Calculations on Co6Pt2H (space group P-3m1) with r2SCAN yield a mass density of 12.66 g/cm³, a ΔE vs. competing phases of 36 meV atom⁻¹, a cohesive energy of 4.74 eV per atom and a total density of states (TDOS) at EF of 0.47 per eV per atom.
With r2SCAN, we obtain for MnAg10O2 (space group R-3m) a magnetic moment of 0.00 μ_B/atom.